DFT results

1. AgAl₃Sb₂Te₂ (space group No. 115): full matrix elements in PBEsol, on HSE06's bands hole mobility from full matrix elements 360 cm²/(V s)
2. LiPdSn (space group No. 129): r2SCAN+rVV10 density 6.71 g/cm³, energy above competing phases 122 meV/atom, cohesive energy 3.64 eV/atom, states at Fermi level 0.48 per eV per atom
3. PbSnO₃ (space group No. 148): AMSET without the carriers' screening of phonons (r2SCAN's bands fitted to HSE06's, with spin-orbit coupling) share of polar phonons in the pure crystal's scattering of electrons at 900 K 89 %, ratio of the best axis's peak power factor with electrons at 900 K by AMSET to the worst axis's at that doping 1.6, peak power factor with electrons at 900 K by AMSET along the best axis 9.8 μW/(cm K²), conductivity with 10¹⁹ electrons per cm³ at 900 K by AMSET 3 S/cm, mobility with 10¹⁹ electrons per cm³ at 900 K by AMSET 2 cm²/(V s)
4. FeCo₈ (space group No. 139): Meep, on r2SCAN contrast of the mask's dense lines 94.5 %, mask's difference in best focus between two pitches 10.7 nm
5. TiCu3Al2 (space group P63/mmc): r2SCAN plasma energy in r2SCAN 3.52 eV, resistivity at 300 K of a square wire 8 nm wide in r2SCAN 45.9 μΩ cm, phonon-limited resistivity at 77 K by Ziman's formula in r2SCAN 4.39 μΩ cm, Drude lifetime of the electrons at 300 K 12.6 fs, rise of the phonon-limited resistivity with temperature at 300 K in r2SCAN 0.374 % per K, ratio of the highest to the lowest resistivity by direction in r2SCAN 1.28
6. V₂MoRu (space group No. 225): phonons alone in r2SCAN, at 300 K mean free path of electrons at 300 K in r2SCAN 14.4 nm
7. GdInO3 (space group P63cm): HSE06, on the structure from r2SCAN electronic permittivity 3.91
8. Tb₂Co₂In (111) (space group No. 65): r2SCAN work function 3.78 eV
9. ZnInAsSe (space group No. 31), temperature: 300, mass of: In, mass: 65.4: Boltzmann equation in the hybrid HSE06, with In's mass set to 65.4 mean lattice thermal conductivity at 300 K by the Boltzmann equation in HSE06, with one element's mass changed 11.27 W/(m K), lattice thermal conductivity in its best direction at 300 K by the Boltzmann equation in HSE06, with one element's mass changed 11.90 W/(m K), lattice thermal conductivity in its worst direction at 300 K by the Boltzmann equation in HSE06, with one element's mass changed 10.71 W/(m K), ratio of the best direction's lattice thermal conductivity to the worst's at 300 K by the Boltzmann equation in HSE06, with one element's mass changed 1.11, mean lattice thermal conductivity with one isotope of each element at 300 K by the Boltzmann equation in HSE06, with one element's mass changed 11.51 W/(m K), mean width of the phonons, as a share of their frequency, at 300 K by the Boltzmann equation in HSE06, with one element's mass changed 1.02 %
10. kesterite Cu₂ZnGeS₄: AMSET without the carriers' screening of phonons (r2SCAN's bands fitted to HSE06's, with spin-orbit coupling) mobility of holes at 600 K by AMSET 23 cm²/(V s), peak power factor with holes at 600 K by AMSET 30.9 μW/(cm K²), Seebeck coefficient with 10¹⁹ holes per cm³ at 600 K by AMSET 484 μV/K, peak figure of merit with holes at 600 K for an assumed lattice 0.98, mobility of holes at 600 K by AMSET along the second-best axis 22 cm²/(V s), rate at which polar phonons scatter holes in the pure crystal at 600 K 82.6 per ps
11. CuGeAsS (space group No. 160), temperature: 300: Boltzmann equation in the hybrid HSE06 mean lattice thermal conductivity at 300 K by the Boltzmann equation in HSE06 11.83 W/(m K), lattice thermal conductivity in its worst direction at 300 K by the Boltzmann equation in HSE06 9.43 W/(m K), ratio of the best direction's lattice thermal conductivity to the worst's at 300 K by the Boltzmann equation in HSE06 1.38, mean width of the phonons, as a share of their frequency, at 300 K by the Boltzmann equation in HSE06 1.43 %, share of the lattice thermal conductivity that is tunnelling between modes at 300 K by the Boltzmann equation in HSE06 0.85 %
12. Ba₂IrGe (space group No. 160): r2SCAN+rVV10 volume 36.5 Å³ per atom
13. Ca₃Bi₄ (space group No. 63): r2SCAN+rVV10 shear modulus 15 GPa, Young's modulus 40 GPa
14. matlockite-type SrClF (space group No. 129): r2SCAN density 3.97 g/cm³, energy above competing phases -57 meV/atom, cohesive energy 4.93 eV/atom
15. La₂PtO₄ (space group No. 139): r2SCAN density 8.44 g/cm³, energy above competing phases 76 meV/atom, states at Fermi level 0.27 per eV per atom
16. PHS₂ (space group No. 33): r2SCAN formation energy -0.17 eV per atom
17. ScZr₃N₄ (space group No. 221), gap: HSE06, wavelength: 365, period: 100, width: 30, height: 150: PBEsol, with independent particles film's refractive index n at 365 nm 1.99, film's extinction coefficient k at 365 nm 0.53
18. SiTe (space group Cmc21): r2SCAN's bands fitted to HSE06's (with spin-orbit coupling) band gap of the bands used, in HSE06 with spin-orbit coupling 0.91 eV
19. HgTiS₂ (space group No. 166): r2SCAN+rVV10 density 5.94 g/cm³, energy above competing phases 46 meV/atom, cohesive energy 4.06 eV/atom, states at Fermi level 0.27 per eV per atom
20. Mo₂AlC MAX phase (space group No. 194): r2SCAN with the coupling to phonons Sommerfeld coefficient γ in r2SCAN, with any correction for spin-orbit coupling 5.55 mJ/(mol K²)
21. Sc₃PtCu₂ (space group No. 164): r2SCAN bulk modulus 113 GPa
22. BaSrMgP2 (space group Cmc21): r2SCAN+rVV10 computed band gap 1.42 eV
23. YMg₂Cr₃S₈ (011̄2) (space group No. 166): r2SCAN ionization potential 5.85 eV
24. Ba₇Mo₄O₁₉ (space group No. 12): r2SCAN mean electron effective mass 1.99 electron masses